Calculated properties

Calculations on SnGe3 (P3m1) with PET-OMAD-S (machine-learned potential) yield a volume of 25.7 Å³ per atom.